Simulation summary

Compound; System; Method; Remark; Quadrupole coupling constant e²qQ/h of ⁷⁵As [MHz]; Voronoi spin population of the atom [electrons]
GaAs; magnesium substitutional on gallium neighboring a hydrogen interstitial defect, charge -1, spin 1/2, about Cs symmetry, nucleus: As with 4 Ga at 2.44 to 2.46 Å, 5.73 Å from the atom with the most spin; PBEsol on HSE06 geometries; "this charge is never the stable one; not fully relaxed"; -8.43; 0.054